First-principles data

Formula	Space group	Method	Result
CoCr3S6 (cobalt chromium sulfide)	#146	r2SCAN meta-GGA	net moment 0.9 μB per atom
TlPt2S3 (thallium platinum sulfide)	#164	r2SCAN meta-GGA	volume 22 Å³ per atom